DFT results

## HfZr3Pd2 (P4mm)
MS-PBEl results
density of states N(E) averaged over approximately EF ± 0.2 eV: 0.680 states/eV per atom

## Al₅AuIrLa(010) (No. 44), 11.0 Å slab
DFT-r2SCAN results
computed band-gap energy: 0.0 eV